Simulation summary

ScRuSbO₆ [P4₂nm] | DFT (r2SCAN) | rms displacement along one axis at 298 K (Sc) 0.064 Å | rms displacement along one axis at 298 K (Ru) 0.050 Å | rms displacement along one axis at 298 K (Sb) 0.052 Å | rms displacement along one axis at 298 K (O) 0.073 Å
SrF₄ [C2/m], valence-band holes | r2SCAN with spin–orbit coupling | Seebeck coefficient at 900 K (doping 1e+18 per cm³) 891 μV/K | Seebeck coefficient at 900 K (doping 1e+19 per cm³) 693 μV/K | Seebeck coefficient at 900 K (doping 1e+20 per cm³) 494 μV/K | Seebeck coefficient at 900 K (doping 1e+21 per cm³) 296 μV/K
Ba₂Ca₂P₂S [I4/mmm] | r2SCAN with spin–orbit coupling (remark: The undoped crystal's own electrons and holes change the coefficient by 10 μV/K or more up to 10¹⁹ per cm³ at 900 K, and the second set's often at heavier doping and lower temperature too. Those values hang on the gap, and on giving electrons and holes the same relaxation time. r2SCAN usually makes a gap too narrow. HSE06 gives these bands a gap of 1.13 eV) | undoped Seebeck coefficient with scattering by density of states (600 K) -615 μV/K | undoped Seebeck coefficient with scattering by density of states (900 K) -425 μV/K
La₂Ta₃O₈S₂ [Pnnm] | DFT (r2SCAN) | rms displacement along one axis at 0 K (La) 0.033 Å | rms displacement along one axis at 0 K (Ta) 0.028 Å | rms displacement along one axis at 0 K (O) 0.056 Å | rms displacement along one axis at 0 K (S) 0.049 Å
CaPdF₆ [R3̄], conduction-band electrons | r2SCAN with spin–orbit coupling (remark: The electrons are so heavy that they may hop rather than move in bands, which the calculation assumes) | Seebeck coefficient at 900 K (doping 1e+18 per cm³) -885 μV/K | Seebeck coefficient at 900 K (doping 1e+19 per cm³) -686 μV/K | Seebeck coefficient at 900 K (doping 1e+20 per cm³) -488 μV/K | Seebeck coefficient at 900 K (doping 1e+21 per cm³) -288 μV/K
KSi₂N₃ [Cmc2₁], at 300 kelvin | DFT (r2SCAN) | lattice thermal conductivity (a) 44 W/(m K) | lattice thermal conductivity (b) 43 W/(m K) | lattice thermal conductivity (c) 46 W/(m K)
LiLuF₄ [I4₁/a] | DFT (r2SCAN) | vibrational free energy (50 K) 54 meV/atom | vibrational free energy (100 K) 52 meV/atom | vibrational free energy (200 K) 42 meV/atom | vibrational free energy (298 K) 23 meV/atom | vibrational free energy (600 K) -74 meV/atom | vibrational free energy (1000 K) -259 meV/atom
Mg2CdO3 [Cc] | DFT (r2SCAN) | elastic constant (C11) 191 GPa | elastic constant (C12) 94.8 GPa | elastic constant (C13) 72.7 GPa | elastic constant (C22) 190 GPa | elastic constant (C23) 76.3 GPa | elastic constant (C33) 196 GPa